First-principles data

r2SCAN meta-GGA run on NaLaTi2O6 (Amm2), +5.4% shear strain between [010] and [001] (remark: doubtful) finished: directionally averaged hole effective mass (harmonic mean) = 1.284 m₀
r2SCAN meta-GGA run on Sn₃SiGe₄ (R3) finished: length of lattice vector a = 10.29 angstrom, unit-cell parameter c = 6.443 angstrom, density ρ = 5.692 g/cm3, mean nearest-neighbour distance = 2.533 angstrom, shortest Si nearest-neighbour distance = 2.382 angstrom, largest Si–ligand distance in the first coordination shell = 2.576 angstrom
DFT (PBEsol) run on InAlN₂ (P3m1) finished: lowest zone-centre optic mode frequency (negative when imaginary) = 142.6 cm^-1
r2SCAN meta-GGA run on LaBiAl₂O₆ (I-42m), under uniaxial strain of +0.75% in the [100] direction finished: ΔE vs. the undeformed cell = 0.520 meV/atom, axial stress under uniaxial loading (tensile positive) = 2.305 GPa
MACE-MPA-0 (machine-learned potential) run on Nb₂MoN₃ (P-6m2), under uniaxial strain of -1.5% in the [1-100] direction finished: ΔE vs. the undeformed cell = 2.871 meV/atom, axial stress under uniaxial loading (tensile positive) = -5.903 GPa
PET-OMat-S+D3(BJ) (machine-learned potential) run on Al2AsSb (P3m1) (remark: without LO-TO splitting) finished: highest optical phonon frequency at Γ = 359 cm^-1
PBE+D3(BJ) run on InGaBiI (P6₃mc) (remark: doubtful) finished: density of electronic states g(E) within roughly 0.2 eV on either side of the Fermi level = 0.080 states/eV per atom
MACE-MPA-0 (machine-learned potential) run on rock-salt ScP (Fm-3m), at 8 GPa (remark: without LO-TO splitting) finished: highest optical phonon frequency at Γ = 354 cm^-1